Relaxed structures from a DFT study of Cl substituting for Ni at the coincidence interface of Si-terminated NiSi2(111) with N-terminated TiN(111)

They can include metastable forms and reference structures, such as a clean host or a free molecule. Learned potentials proposed many of the starting structures, and made any amorphous part.

A periodic cell (N48Ni36Si72Ti36), relaxed in r2SCAN with the first 45 atoms held:
192
Lattice="9.52 3.2978 0 -7.616 6.5957 0 -0.0159 -0.3525 24.9285" pbc="T T T"
Ti 0.306 1.656 19.233
Ti 2.287 3.661 19.218
Ti -0.454 4.377 19.205
Ti -3.348 4.911 19.335
Ti -6.318 5.461 19.349
Ti 3.211 0.944 19.36
Ti -2.504 2.222 19.355
Ti 8.033 2.756 19.421
Ti 5.094 3.204 19.421
Ti 4.212 5.913 19.357
Ti 1.45 6.527 19.365
Ti -1.447 7.036 19.392
N 1.895 2.041 20.399
N -0.888 2.814 20.391
N 1.159 4.834 20.39
N 4.813 1.485 20.456
N 6.697 3.858 20.46
N -1.688 5.34 20.525
N 0.177 7.631 20.457
N 0.099 0.089 20.561
N -3.789 3.319 20.61
N 3.753 4.257 20.557
N -4.71 5.871 20.609
N 3.059 7.093 20.62
Si -4.98 4.329 21.495
Si 1.004 1.163 21.707
Si -1.187 4.036 21.697
Si 2.369 4.491 21.696
Si 6.536 4.207 22.139
Si 0.58 7.601 22.135
Si -3.011 7.752 22.138
Ni -3.132 3.182 22.677
Ni -4.908 6.486 22.681
Ni 2.627 6.594 22.68
Ni 0.74 3.223 22.897
Ni 8.427 3.162 22.915
Ni 4.562 3.312 22.918
Ni -1.251 6.493 22.939
Si -1.142 2.089 23.432
Si 2.664 2.154 23.442
Si 0.696 5.419 23.445
Si 6.453 2.124 23.494
Si -3.08 5.336 23.52
Si 4.481 5.473 23.521
Si 2.723 8.744 23.526
Si -3.114 3.555 0.058
Si -4.952 6.834 0.062
Si 2.636 6.899 0.064
Si 0.727 3.561 0.18
Si 4.504 3.612 0.196
Si 8.394 3.57 0.195
Si -1.207 6.811 0.212
Ni 2.637 2.416 0.907
Ni -1.219 2.478 0.903
Ni 6.432 2.466 0.898
Ni 0.747 5.782 0.919
Ni -3.111 5.716 0.968
Ni 4.51 5.804 0.959
Ni 2.666 9.06 0.965
Si 0.707 1.375 1.669
Si 2.621 4.644 1.656
Si -4.999 4.663 1.746
Si -1.179 4.658 1.685
Si 6.417 4.67 1.672
Si -3.087 7.935 1.682
Si 0.728 7.967 1.678
Si 2.602 2.44 3.24
Si -1.219 2.46 3.239
Si 6.404 2.455 3.243
Si 0.693 5.746 3.249
Si -3.137 5.737 3.281
Si 4.509 5.78 3.266
Si 2.599 9.052 3.271
Ni 0.673 1.367 3.993
Ni -1.218 4.645 4.025
Ni 2.608 4.638 3.965
Ni 6.413 4.653 3.991
Ni -3.114 7.943 4.011
Ni 0.676 7.943 4.003
Ni -5.036 4.667 4.081
Si -3.128 3.534 4.818
Si 0.693 3.554 4.783
Si 4.524 3.566 4.78
Si 8.299 3.56 4.793
Si -1.229 6.825 4.811
Si 2.579 6.829 4.785
Si -5.06 6.882 4.822
Si 2.612 4.646 6.318
Si -3.155 7.946 6.347
Si 0.625 7.905 6.337
Si 0.573 1.413 6.433
Si -1.274 4.542 6.445
Si -5.106 4.689 6.396
Si 6.451 4.677 6.407
Ni 4.525 3.543 7.045
Ni 0.731 3.598 7.038
Ni -3.266 3.546 7.08
Ni 8.275 3.464 7.062
Ni -1.296 6.802 7.114
Ni 2.527 6.817 7.069
Ni -5.096 6.918 7.115
Si 6.385 2.421 7.872
Si 2.601 2.513 7.923
Si 0.584 5.728 7.885
Si -3.223 5.79 7.879
Si 2.563 9.034 7.872
Si 4.385 5.715 8.052
Ni -1.213 2.465 8.339
Si -3.067 3.734 9.316
Si 4.573 3.513 9.412
Si 8.316 3.502 9.402
Si 0.638 3.618 9.37
Si 2.191 6.928 9.39
Si -1.316 6.882 9.537
Si -5.12 7.113 9.583
Ni 6.43 2.452 10.137
Ni -3.242 5.897 10.133
Ni 0.42 1.534 10.194
Ni 2.646 2.741 10.214
Ni 3.237 5.152 10.207
Ni 0.488 5.721 10.197
Ni 2.661 8.934 10.18
Si 4.338 7.296 10.428
Si -1.486 2.596 10.731
Si 4.534 1.463 11.226
Si -1.461 4.976 11.336
Si 0.439 7.807 11.268
Si 6.56 4.166 11.527
Si 4.775 5.559 11.991
Si 2.331 3.899 12.176
Si 0.436 1.618 12.325
Si -6.23 5.414 12.326
N 4.777 1.558 13.008
N -1.758 5.329 13.047
N 0.17 7.678 13.038
N 0.249 0.024 13.144
N 1.926 2.264 13.112
N 3.817 4.428 13.086
N -3.818 3.134 13.242
N 6.774 3.787 13.229
N 1.173 4.822 13.163
N -4.792 5.95 13.198
N -0.742 2.559 13.257
N 2.967 7.241 13.251
Ti -0.179 5.972 14.145
Ti -3.1 6.467 14.133
Ti 6.409 2.074 14.193
Ti -2.131 3.705 14.207
Ti 3.623 2.637 14.329
Ti -1.226 0.989 14.406
Ti 0.722 3.298 14.445
Ti -4.937 4.317 14.429
Ti 2.633 5.567 14.378
Ti 1.621 8.204 14.392
Ti 1.739 0.515 14.506
Ti 5.489 4.825 14.462
N -0.558 4.357 15.533
N -3.356 4.871 15.541
N -1.483 7.057 15.472
N 3.335 1.016 15.569
N 0.407 1.584 15.634
N -2.46 2.118 15.601
N 7.989 2.678 15.61
N 5.167 3.177 15.586
N 2.346 3.793 15.592
N 4.207 5.978 15.641
N 1.337 6.567 15.57
N -6.256 5.46 15.655
Ti -1.806 5.432 16.742
Ti 4.853 1.559 16.816
Ti 2.021 2.12 16.836
Ti -0.874 2.674 16.812
Ti -3.732 3.227 16.842
Ti 1.049 4.92 16.797
Ti -4.617 5.979 16.838
Ti 0.115 7.642 16.839
Ti 0.092 -0.062 16.883
Ti 6.725 3.756 16.872
Ti 3.897 4.335 16.852
Ti 2.958 7.112 16.865
N 0.722 3.241 17.985
N -2.135 3.812 18.036
N 1.672 0.467 18.061
N -1.242 1.044 18.082
N 6.434 2.122 18.142
N 3.614 2.625 18.076
N -4.979 4.337 18.102
N 5.468 4.863 18.111
N 2.647 5.432 18.059
N -0.199 6.019 18.054
N -3.048 6.519 18.087
N 1.659 8.196 18.112

A periodic cell (ClN48Ni35Si72Ti36), relaxed in r2SCAN with the first 45 atoms held:
192
Lattice="9.52 3.2978 0 -7.616 6.5957 0 -0.0159 -0.3525 24.9285" pbc="T T T"
Ti 0.306 1.656 19.233
Ti 2.287 3.661 19.218
Ti -0.454 4.377 19.205
Ti -3.348 4.911 19.335
Ti -6.318 5.461 19.349
Ti 3.211 0.944 19.36
Ti -2.504 2.222 19.355
Ti 8.033 2.756 19.421
Ti 5.094 3.204 19.421
Ti 4.212 5.913 19.357
Ti 1.45 6.527 19.365
Ti -1.447 7.036 19.392
N 1.895 2.041 20.399
N -0.888 2.814 20.391
N 1.159 4.834 20.39
N 4.813 1.485 20.456
N 6.697 3.858 20.46
N -1.688 5.34 20.525
N 0.177 7.631 20.457
N 0.099 0.089 20.561
N -3.789 3.319 20.61
N 3.753 4.257 20.557
N -4.71 5.871 20.609
N 3.059 7.093 20.62
Si -4.98 4.329 21.495
Si 1.004 1.163 21.707
Si -1.187 4.036 21.697
Si 2.369 4.491 21.696
Si 6.536 4.207 22.139
Si 0.58 7.601 22.135
Si -3.011 7.752 22.138
Ni -3.132 3.182 22.677
Ni -4.908 6.486 22.681
Ni 2.627 6.594 22.68
Ni 0.74 3.223 22.897
Ni 8.427 3.162 22.915
Ni 4.562 3.312 22.918
Ni -1.251 6.493 22.939
Si -1.142 2.089 23.432
Si 2.664 2.154 23.442
Si 0.696 5.419 23.445
Si 6.453 2.124 23.494
Si -3.08 5.336 23.52
Si 4.481 5.473 23.521
Si 2.723 8.744 23.526
Si -3.092 3.596 0.051
Si -4.93 6.888 0.051
Si 2.669 6.946 0.056
Si 0.75 3.621 0.173
Si 8.422 3.62 0.184
Si 4.532 3.664 0.193
Si -1.181 6.869 0.207
Ni -1.192 2.529 0.885
Ni 2.657 2.485 0.9
Ni 6.469 2.528 0.892
Ni 0.784 5.849 0.895
Ni 2.704 9.123 0.936
Ni -3.087 5.773 0.955
Ni 4.546 5.856 0.957
Si -1.139 4.721 1.636
Si -3.057 8.006 1.645
Si 0.737 1.435 1.651
Si -4.972 4.724 1.734
Si 2.654 4.717 1.652
Si 6.452 4.734 1.675
Si 0.777 8.036 1.654
Si -1.174 2.558 3.211
Si 2.648 2.557 3.223
Si 6.468 2.563 3.228
Si 0.758 5.859 3.214
Si 2.659 9.159 3.233
Si -3.096 5.841 3.254
Si 4.565 5.873 3.262
Ni -1.152 4.757 3.942
Ni 0.717 1.473 3.965
Ni 2.659 4.763 3.973
Ni 6.475 4.757 4.015
Ni -3.06 8.062 3.951
Ni 0.763 8.059 3.964
Ni -5.001 4.765 4.067
Si -3.053 3.667 4.749
Si 0.74 3.667 4.746
Si -1.152 6.948 4.702
Si 4.573 3.673 4.758
Si 8.366 3.658 4.792
Si -4.994 7.003 4.752
Si 2.627 6.953 4.837
Si 4.543 1.528 6.277
Si -1.175 4.716 6.323
Si 2.677 4.789 6.319
Si 0.732 8.045 6.3
Si 0.652 1.543 6.368
Si -5.046 4.83 6.368
Si 6.557 4.848 6.431
Ni -1.179 6.973 6.944
Ni 0.781 3.743 7.002
Ni 4.601 3.708 7.036
Ni -3.141 3.776 6.99
Ni -4.979 7.103 7.018
Ni 8.371 3.576 7.081
Ni 2.588 6.957 7.206
Si 4.574 5.875 7.83
Si -3.103 5.968 7.76
Si 6.407 2.548 7.854
Si 2.679 2.693 7.906
Si -6.796 5.938 7.853
Si 0.616 5.867 7.897
Ni -1.239 2.597 8.271
Si -1.311 7.023 9.242
Si 0.648 3.669 9.301
Si -3.078 3.789 9.267
Si 8.029 3.886 9.32
Si -5.267 7.116 9.399
Si 4.473 3.753 9.519
Si 2.402 6.377 9.565
Ni -3.182 6.109 10.012
Ni 0.34 1.615 10.132
Ni 6.312 2.531 10.138
Ni 4.518 5.991 10.09
Ni 2.611 2.696 10.218
Ni 0.254 5.698 10.173
Si -4.94 4.905 10.436
Cl 1.734 8.381 10.579
Si -1.512 2.743 10.789
Si 4.511 1.541 11.263
Si -1.645 5.106 11.377
Si -0.145 7.574 11.42
Si 6.528 4.264 11.473
Si 2.295 3.757 12.214
Si 0.432 1.575 12.279
Si 4.3 5.991 12.271
Si -6.049 5.434 12.377
N 0.316 -0.053 13.045
N 4.762 1.563 13.045
N 1.905 2.202 13.141
N 3.768 4.433 13.056
N -1.799 5.343 13.109
N 3.098 7.136 13.088
N 0.101 7.628 13.12
N -0.76 2.522 13.209
N 6.712 3.804 13.152
N 1.155 4.774 13.168
N -3.84 3.155 13.252
N -4.725 5.956 13.343
Ti -2.154 3.688 14.225
Ti -0.183 5.918 14.216
Ti -3.073 6.497 14.207
Ti 6.4 2.091 14.263
Ti -1.255 0.971 14.371
Ti 3.622 2.635 14.362
Ti 0.683 3.252 14.439
Ti 5.469 4.808 14.412
Ti 1.625 8.168 14.357
Ti 1.733 0.52 14.527
Ti -4.923 4.32 14.537
Ti 2.591 5.458 14.453
N -0.575 4.331 15.546
N -1.485 7.05 15.516
N 3.324 1.01 15.607
N 0.38 1.561 15.624
N -2.471 2.093 15.583
N 7.998 2.651 15.58
N 5.159 3.177 15.597
N 2.323 3.77 15.604
N -3.348 4.856 15.587
N -6.277 5.431 15.648
N 1.334 6.553 15.579
N 4.202 5.951 15.657
Ti 4.844 1.552 16.846
Ti 2.007 2.122 16.84
Ti -0.874 2.658 16.809
Ti 1.037 4.904 16.804
Ti -1.823 5.415 16.772
Ti 0.111 7.628 16.827
Ti 0.086 -0.086 16.863
Ti -3.736 3.193 16.862
Ti 6.728 3.745 16.854
Ti 3.906 4.326 16.86
Ti -4.637 5.96 16.863
Ti 2.94 7.092 16.873
N 0.712 3.234 17.993
N -2.138 3.799 18.043
N 1.66 0.466 18.064
N -1.243 1.032 18.078
N 6.435 2.117 18.141
N 3.605 2.618 18.085
N -4.985 4.321 18.106
N 5.471 4.844 18.118
N 2.641 5.419 18.064
N -0.2 6.017 18.06
N -3.05 6.517 18.099
N 1.658 8.19 18.113

A periodic cell (ClN48Ni35Si72Ti36), relaxed in r2SCAN with the first 45 atoms held:
192
Lattice="9.52 3.2978 0 -7.616 6.5957 0 -0.0159 -0.3525 24.9285" pbc="T T T"
Ti 0.306 1.656 19.233
Ti 2.287 3.661 19.218
Ti -0.454 4.377 19.205
Ti -3.348 4.911 19.335
Ti -6.318 5.461 19.349
Ti 3.211 0.944 19.36
Ti -2.504 2.222 19.355
Ti 8.033 2.756 19.421
Ti 5.094 3.204 19.421
Ti 4.212 5.913 19.357
Ti 1.45 6.527 19.365
Ti -1.447 7.036 19.392
N 1.895 2.041 20.399
N -0.888 2.814 20.391
N 1.159 4.834 20.39
N 4.813 1.485 20.456
N 6.697 3.858 20.46
N -1.688 5.34 20.525
N 0.177 7.631 20.457
N 0.099 0.089 20.561
N -3.789 3.319 20.61
N 3.753 4.257 20.557
N -4.71 5.871 20.609
N 3.059 7.093 20.62
Si -4.98 4.329 21.495
Si 1.004 1.163 21.707
Si -1.187 4.036 21.697
Si 2.369 4.491 21.696
Si 6.536 4.207 22.139
Si 0.58 7.601 22.135
Si -3.011 7.752 22.138
Ni -3.132 3.182 22.677
Ni -4.908 6.486 22.681
Ni 2.627 6.594 22.68
Ni 0.74 3.223 22.897
Ni 8.427 3.162 22.915
Ni 4.562 3.312 22.918
Ni -1.251 6.493 22.939
Si -1.142 2.089 23.432
Si 2.664 2.154 23.442
Si 0.696 5.419 23.445
Si 6.453 2.124 23.494
Si -3.08 5.336 23.52
Si 4.481 5.473 23.521
Si 2.723 8.744 23.526
Si -3.061 3.586 0.048
Si -4.903 6.865 0.051
Si 2.691 6.938 0.055
Si 0.792 3.591 0.174
Si 4.561 3.646 0.189
Si 8.445 3.608 0.187
Si -1.135 6.854 0.2
Ni 2.708 2.445 0.907
Ni -1.158 2.518 0.891
Ni 6.489 2.505 0.892
Ni -3.032 5.766 0.935
Ni 0.823 5.821 0.888
Ni 4.574 5.844 0.941
Ni 2.723 9.11 0.947
Si -1.099 4.707 1.647
Si 2.693 4.68 1.634
Si 0.798 8.01 1.646
Si 0.776 1.422 1.661
Si -4.921 4.72 1.687
Si 6.484 4.712 1.653
Si -3.013 7.973 1.685
Si -1.112 2.529 3.215
Si 2.724 2.495 3.231
Si 6.512 2.523 3.228
Si -3.002 5.818 3.232
Si 0.821 5.817 3.204
Si 4.62 5.847 3.232
Si 2.715 9.137 3.24
Ni 2.724 4.697 3.939
Ni 0.784 1.453 3.99
Ni -1.077 4.733 3.959
Ni 6.519 4.726 3.972
Ni -4.894 4.762 3.986
Ni -2.986 7.998 4.035
Ni 0.796 8.013 3.955
Si -2.988 3.632 4.721
Si 2.73 6.922 4.67
Si 0.81 3.635 4.765
Si 4.646 3.631 4.758
Si 8.418 3.627 4.752
Si -1.074 6.894 4.799
Si -4.948 6.957 4.807
Si -1.078 4.677 6.337
Si 2.775 4.736 6.261
Si -4.885 4.811 6.283
Si 0.844 7.995 6.273
Si 0.72 1.507 6.426
Si 6.607 4.766 6.37
Si -2.975 8.025 6.357
Ni 2.816 6.948 6.905
Ni 8.426 3.538 7.011
Ni 4.672 3.641 7.041
Ni -3.023 3.68 6.963
Ni 0.882 3.738 7.043
Ni -1.033 6.888 7.125
Ni -4.939 6.994 7.12
Si 4.641 5.818 7.807
Si -3.024 5.853 7.794
Si 0.95 5.904 7.81
Si 6.512 2.539 7.857
Si 2.801 2.601 7.893
Si 2.703 9.077 7.878
Ni -1.103 2.494 8.342
Si 0.822 3.449 9.234
Si -3.051 3.67 9.194
Si 8.322 3.582 9.309
Si 2.651 6.78 9.268
Si -1.382 7.013 9.387
Si 4.605 3.639 9.494
Si -5.201 7.113 9.521
Ni -3.237 5.987 10.04
Ni 6.462 2.449 10.143
Ni 4.632 5.819 10.101
Ni 0.409 1.535 10.245
Ni 2.686 2.74 10.223
Ni 2.407 8.845 10.191
Si -4.965 4.724 10.505
Si -1.54 2.582 10.735
Cl 0.027 5.49 10.665
Si 4.519 1.539 11.215
Si 6.455 4.248 11.449
Si 0.496 8.236 11.398
Si -2.027 4.848 11.503
Si 2.322 3.746 12.232
Si -6.238 5.429 12.342
Si 4.29 6.032 12.276
Si 0.386 1.597 12.363
N 4.752 1.551 12.999
N 0.179 7.676 13.026
N 6.684 3.825 13.148
N 3.776 4.445 13.074
N -1.829 5.326 13.13
N 3.06 7.12 13.12
N 0.224 -0.017 13.159
N 1.889 2.209 13.165
N 1.164 4.766 13.178
N -0.783 2.545 13.284
N -3.846 3.173 13.261
N -4.82 5.951 13.268
Ti -0.19 5.961 14.15
Ti 6.396 2.073 14.206
Ti -3.123 6.508 14.181
Ti -2.168 3.684 14.293
Ti -1.282 0.972 14.393
Ti 3.622 2.633 14.361
Ti 5.459 4.807 14.412
Ti 1.615 8.176 14.417
Ti 1.718 0.518 14.537
Ti 0.677 3.276 14.466
Ti -4.949 4.341 14.515
Ti 2.588 5.466 14.462
N -1.495 7.053 15.478
N 3.316 1.011 15.597
N 0.373 1.568 15.644
N -2.488 2.098 15.606
N 7.978 2.654 15.594
N 5.156 3.176 15.589
N 2.324 3.771 15.613
N -0.579 4.353 15.551
N -3.371 4.868 15.584
N 1.317 6.549 15.582
N -6.283 5.437 15.664
N 4.193 5.96 15.66
Ti 4.841 1.551 16.828
Ti 2.01 2.124 16.845
Ti -0.886 2.66 16.826
Ti 1.029 4.912 16.807
Ti -1.827 5.427 16.757
Ti 0.098 7.63 16.834
Ti 0.079 -0.08 16.878
Ti -3.75 3.2 16.864
Ti 6.717 3.751 16.857
Ti 3.894 4.328 16.866
Ti -4.643 5.963 16.86
Ti 2.935 7.098 16.881
N 0.711 3.236 17.994
N -2.144 3.807 18.043
N 1.657 0.468 18.067
N -1.251 1.035 18.084
N 6.429 2.116 18.14
N 3.608 2.618 18.084
N -4.99 4.327 18.11
N 5.466 4.848 18.12
N 2.639 5.421 18.065
N -0.209 6.018 18.06
N -3.054 6.519 18.096
N 1.649 8.191 18.117

A slab (ClN48Ni35Si72Ti36), relaxed in r2SCAN with the first 45 atoms held:
192
Lattice="9.52 3.2978 0 -7.616 6.5957 0 0 0 37.05" pbc="T T F"
Ti 0.306 1.656 12.431
Ti 2.287 3.661 12.417
Ti -0.454 4.377 12.404
Ti -3.348 4.911 12.533
Ti 3.202 8.759 12.548
Ti -2.504 2.222 12.554
Ti 5.094 3.204 12.62
Ti 4.212 5.913 12.556
Ti 1.45 6.527 12.563
Ti -1.447 7.036 12.591
Ti -4.405 7.54 12.559
Ti 0.417 9.352 12.62
N 1.895 2.041 13.598
N -0.888 2.814 13.59
N 1.159 4.834 13.589
N 6.697 3.858 13.659
N -1.688 5.34 13.724
N 0.177 7.631 13.656
N -2.803 8.081 13.655
N 0.099 0.089 13.759
N -3.789 3.319 13.809
N 3.753 4.257 13.755
N -4.71 5.871 13.808
N 3.059 7.093 13.819
Si -4.98 4.329 14.694
Si 1.004 1.163 14.906
Si -1.187 4.036 14.895
Si 2.369 4.491 14.895
Si 6.536 4.207 15.338
Si 0.58 7.601 15.334
Si -3.011 7.752 15.336
Ni -3.132 3.182 15.876
Ni -4.908 6.486 15.88
Ni 2.627 6.594 15.879
Ni 0.74 3.223 16.095
Ni 8.427 3.162 16.114
Ni 4.562 3.312 16.117
Ni -1.251 6.493 16.138
Si -1.142 2.089 16.631
Si 2.664 2.154 16.641
Si 0.696 5.419 16.644
Si -3.08 5.336 16.718
Si 4.481 5.473 16.72
Si -1.163 8.72 16.693
Si 2.723 8.744 16.725
N 1.996 2.124 6.501
N -0.874 2.677 6.5
N -3.728 3.229 6.519
N 6.744 3.774 6.528
N 3.9 4.327 6.516
N 1.041 4.886 6.5
N -1.82 5.434 6.512
N -4.672 5.974 6.518
N 2.944 7.082 6.52
N 0.085 7.636 6.527
N -2.762 8.175 6.526
N 1.986 9.821 6.516
Ti -1.184 1.028 7.331
Ti 3.579 2.681 7.33
Ti 0.721 3.23 7.297
Ti -2.134 3.782 7.318
Ti -4.992 4.329 7.335
Ti 5.485 4.878 7.342
Ti 2.627 5.426 7.322
Ti -0.233 5.98 7.326
Ti -3.09 6.533 7.337
Ti -5.947 7.078 7.322
Ti 1.67 8.173 7.342
Ti -1.183 8.726 7.362
N 0.393 1.575 8.839
N 2.318 3.772 8.839
N -0.547 4.34 8.835
N 5.162 3.218 8.886
N -3.403 4.881 8.879
N -6.265 5.43 8.883
N 7.048 5.429 8.867
N 4.211 5.973 8.883
N 1.366 6.543 8.866
N -1.489 7.083 8.881
N -4.349 7.61 8.865
N 0.394 9.285 8.886
Ti 1.992 2.112 9.978
Ti -0.881 2.685 9.974
Ti 3.898 4.327 10.013
Ti 1.054 4.89 9.973
Ti -1.818 5.434 9.998
Ti -4.673 5.966 10.036
Ti -7.534 6.525 10.014
Ti 5.786 6.53 10.035
Ti 2.951 7.086 10.043
Ti 6.732 3.783 10.066
Ti 0.102 7.642 10.062
Ti -2.766 8.159 10.06
N 0.719 3.228 11.178
N -2.138 3.797 11.239
N 2.64 5.42 11.249
N -5.958 7.066 11.249
N 3.586 2.629 11.268
N -4.992 4.328 11.297
N 8.289 4.347 11.269
N 5.463 4.866 11.301
N -0.192 6.013 11.259
N -3.068 6.52 11.29
N 1.669 8.198 11.3
N -1.183 8.73 11.346
Si -3.103 3.211 18.185
Si -4.942 6.484 18.191
Si 2.651 6.555 18.191
Si 0.742 3.213 18.308
Si 8.411 3.23 18.322
Si 4.519 3.266 18.323
Si -1.184 6.474 18.339
Ni -1.206 2.139 19.043
Ni 2.658 2.067 19.033
Ni 0.773 5.439 19.035
Ni -1.162 8.73 19.027
Ni -3.083 5.38 19.094
Ni 4.53 5.459 19.082
Ni 2.679 8.719 19.098
Si 0.728 1.037 19.8
Si -1.149 4.324 19.814
Si 2.644 4.298 19.78
Si 6.435 4.334 19.822
Si -3.057 7.599 19.815
Si 0.745 7.623 19.806
Si -4.971 4.323 19.854
Si -1.181 2.131 21.379
Si 2.654 2.095 21.366
Si -3.073 5.41 21.402
Si 0.75 5.408 21.363
Si 4.554 5.443 21.388
Si -1.162 8.729 21.378
Si 2.637 8.718 21.401
Ni 0.721 1.039 22.127
Ni 2.661 4.288 22.088
Ni -3.044 7.617 22.146
Ni 0.713 7.594 22.136
Ni -4.979 4.337 22.172
Ni -1.147 4.327 22.151
Ni 6.446 4.338 22.166
Si -3.058 3.24 22.941
Si 0.745 3.221 22.931
Si 4.573 3.223 22.95
Si 8.352 3.217 22.903
Si 2.639 6.494 22.865
Si -4.989 6.554 22.915
Si -1.179 6.485 22.996
Si 2.68 4.299 24.431
Si -4.988 4.358 24.474
Si -3.062 7.632 24.492
Si 0.687 7.551 24.477
Si 0.654 1.075 24.555
Si -1.151 4.239 24.583
Si 6.549 4.371 24.584
Ni 2.616 6.47 25.121
Ni 8.362 3.097 25.159
Ni 4.578 3.241 25.25
Ni -3.125 3.283 25.209
Ni 0.838 3.263 25.213
Ni -4.984 6.582 25.176
Ni -1.234 6.48 25.335
Si 2.674 8.67 25.921
Si 2.672 2.139 26.043
Si 0.731 5.415 26.008
Si 4.535 5.455 25.985
Si -1.158 8.719 26.029
Si -3.168 5.455 26.216
Ni -1.134 2.073 26.354
Si 0.648 3.115 27.545
Si -2.911 3.202 27.495
Si 8.397 3.246 27.47
Si 2.57 6.439 27.466
Si 4.536 3.351 27.605
Si -4.958 6.617 27.566
Si -1.257 6.597 27.722
Ni 2.855 8.527 28.138
Ni 4.598 5.662 28.244
Ni 2.683 2.22 28.346
Ni 6.485 2.305 28.31
Ni 0.656 5.421 28.298
Ni 0.499 1.045 28.511
Si -1.203 4.187 28.806
Si -3.022 7.735 28.974
Si 0.773 7.71 29.021
Si 2.63 4.415 29.119
Si 6.235 4.385 29.387
Si -1.101 2.049 29.82
Si 4.176 7.413 29.904
Si 2.35 8.893 30.373
Si 4.285 5.149 30.633
Si 0.955 1.336 30.728
Cl -3.634 5.075 30.718
